Computed values

1. baddeleyite (O$_2$Zr), Os dopant on a Zr site, charge +1, spin 3/2, about C1 symmetry, nucleus: Zr with 7 O at 2.04 to 2.25 Å, 3.22 Å from the atom with the most spin: DD-PBE0 on HSE06 geometries (remark: hardly checked against measurements for such a metal; the isotropic part lacks core polarization) axial ⁹¹Zr hyperfine coupling b (A∥ = a + 2b) -0.85 MHz